DFT results

- trimethylindium molecule adsorbed on the bare (110) surface of IrO2, coverage 0.83 per nm², reacted: split into InCH3 (on Ir and O), CH3 (on O) and CH3 (on Ir), 2 In-C bonds opened: rev-vdW-DF2 (remark: distant slab atoms move, so it may depend on the cell's size; the thin slab distorts) shortest bond from adsorbate In to surface Ir 2.62 Å